Simulation summary

Crystal & Symmetry & Case & Method & Remark & E_A − E_V [eV] & Depth of the defect's deepest level from the nearer band edge [eV] \\
\hline
Ga₃AlP₄ & P4̄3m, cubic & Si-for-P substitution & r²SCAN, against HSE06's band edges & - & 0.33 & 0.33 \\
Ge3Si13 & P1 & Hg on Ge's site & r²SCAN, against HSE06's band edges & - & 0.23 & 0.24 \\
magnesium zirconate & R3c, rhombohedral & La-for-Zr substitution & r²SCAN, against HSE06's band edges & - & 1.48 & 1.48 \\
Cu₂CdGeTe₂Se₂ & C2, monoclinic & F in an interstitial position & a hydrogen-like model (on r²SCAN+rVV10's band mass) & a hydrogen-like estimate & 0.04 & 0.04 \\
MgHgSeS & R3m, rhombohedral & Li-for-Mg substitution & a hydrogen-like model (on r²SCAN+rVV10's band mass) & a hydrogen-like estimate & 0.06 & 0.06 \\
wurtzite AlN & P63mc & Zn on Al's site & r²SCAN, against HSE06's band edges & - & 1.30 & 1.30 \\
Sc₃RhO₆ & R3̄, rhombohedral & O self-interstitial & r²SCAN, against HSE06's band edges & - & 1.17 & 1.81 \\
TiSn₇O₁₆ & Immm, orthorhombic & O self-interstitial & r²SCAN, against HSE06's band edges & - & 3.10 & 0.29 \\
Cu₂P₇ & C2/m, monoclinic & Ir-for-P substitution & r²SCAN, against HSE06's band edges & - & 1.00 & 0.29 \\
SnGeTe2 & Pm & Tl on Sn's site & a hydrogen-like model (on r²SCAN+rVV10's band mass) & a hydrogen-like estimate & 0.00 & 0.00 \\
Bi₁₂SnO₂₀ & I23, cubic & Tl-for-Bi substitution & r²SCAN, against HSE06's band edges & - & 1.69 & 1.69 \\
AgCuHgGeTe₄ & I4̄, tetragonal & F in an interstitial position & a hydrogen-like model (on r²SCAN's band mass) & a hydrogen-like estimate & 0.05 & 0.05 \\